Computed values

Calculations on LiVNI [P-6m2, No. 187] with PBE+D3(BJ) (remark: doubtful) yield a density of 5.984 g/cm³, a mean distance to the nearest neighbour of 2.267 Å, a lattice constant a of 3.154 Å, a lattice constant c of 12.80 Å and a mean distance from the I site to its 3 nearest neighbours of 2.661 Å.
Experiment gives unstrained ZnTe (F-43m) a band gap of 2.2 eV (approximate). With PBE0@PBE, we obtain for ZnTe [F-43m] (+1.6% biaxial strain in the (001) plane) a calculated smallest direct gap of 2.740 eV.
Calculations on PbSn4Se5 [I4/mmm, No. 139] with DFT-r2SCAN yield a volume of 28 Å³ per atom.
With rev-vdW-DF2, we obtain for FeNiP2S6 [C2] a mean distance from the Fe site to its 6 nearest neighbours of 2.471 Å.
Calculations on TlGeI3 [R3m, No. 160] (ε = +1.6% along [0001], all other strain components zero) with DFT (LDA) yield a calculated smallest direct gap of 1.052 eV.
Calculations on InGaAl2O6 [R3, No. 146] (+0.5% isotropic strain within the (0001) plane) with DFT-PBE yield a hole mass (harmonic mean over directions) of 1.758 m_e, an energy relative to the unstrained cell of 0.604 meV/atom and a mean in-plane stress, positive in tension of 2.253 GPa.
With DFT-PBEsol, we obtain for CeYCo6B4 [P6/mmm, No. 191] (+1.5% isotropic strain within the (0001) plane) (remark: doubtful) an energy relative to the unstrained cell of 4.721 meV/atom.
With PET-OMAD-S (machine-learned potential), we obtain for Na2CaSnO4 [C2/m, No. 12] (-1.6% isotropic strain within the (010) plane) an energy relative to the unstrained cell of 3.518 meV/atom and a mean in-plane stress, positive in tension of -2.846 GPa.
With DFT-PBEsol, we obtain for IrMn [P4/mmm, No. 123] (+1.5% strain applied along the [110] axis) (remark: doubtful) a largest spin moment on one atom of 1.094 μB.
Calculations on antiperovskite Ca3SnO [Pm-3m] (+0.75% biaxial strain in the (001) plane) with DFT-PBE yield an energy relative to the unstrained cell of 0.830 meV/atom and a mean in-plane stress, positive in tension of 0.842 GPa.
With DFT-PBEsol, we obtain for a two-dimensional structure of GeSSe (both in-plane lattice constants changed by +1%) (remark: doubtful) an electron affinity of 6.0 eV.
Calculations on half-Heusler ZrCoBi with DFT-r2SCAN yield a mean electron effective mass of 1.56 electron masses.